Simulation summary

| Compound | Case | Functional | Remark | Result |
|---|---|---|---|---|
| Mo(110) deposited on Ta-terminated TaN(0001) (tungsten carbide structure) | - | r2SCAN+rVV10 | - | W_sep 6.42 J/m2; work of adhesion (capped at twice the metal surface energy) 6.42 J/m2; θ_c 25 °; film–substrate separation 2.38 Å |
| R-3m CuInO2(01-12) on Pbcm CaNb2O4(010) | - | r2SCAN+rVV10 with HSE06 band edges | - | valence band lineup (CuInO2 measured from CaNb2O4) -1.68 eV; conduction band lineup (CuInO2 measured from CaNb2O4) -2.09 eV |
| cubic AuZn(110)/hexagonal Zr(10-11) interface | - | r2SCAN+rVV10 | - | W_sep 3.24 J/m2; minimum distance across the interface d_min 2.80 Å; contact potential V_c 1.10 eV |
| Mg in place of Ga at the interface of Au(001) on GaAs(001) | 1.56×10¹⁴ per cm² | HSE | a coarse k-mesh; an idealized interface; the same calculation in r2SCAN failed its lab check on Si and Ge | change in the conduction-band Schottky barrier with dopant segregation (doped − undoped) 0.17 eV |